Crystal; Case; Theory; Result
first transition state in the aqueous cleavage of the Si-Si bond of Si(OH)3-SiH3 (a cluster model of silicon) by water; "3 further explicit waters, in pure water, associative path; at this point: Si-O forms"; ωB97M-V/SMD//B3LYP-D4; "Wiberg index of the scissile Si–Si bond to the leaving group 0.90; IAO charge on the central Si atom 1.52 e; IAO charge on the leaving Si 0.29 e; WBI of the forming Si–O bond 0.23"
the intermediate in the aqueous oxidation of the Si-Si bond of SiH(OH)2-SiH3 (a cluster model of silicon) by HO2⁻; "3 further explicit waters, etchant at 1 mol/L, multistep oxidation; at this point: adduct"; ωB97M-V/SMD//B3LYP-D4; "Wiberg index of the scissile Si–Si bond to the leaving group 0.85; IAO charge on the central Si atom 1.25 e; IAO charge on the leaving Si 0.25 e"